Calculated properties

crystal & symmetry & theory & remark & nearest Hf–I separation [angstrom] \\
\hline
hafnium iodide (HfI4) & C2/c & rev-vdW-DF2 & has imaginary modes & 2.703 \\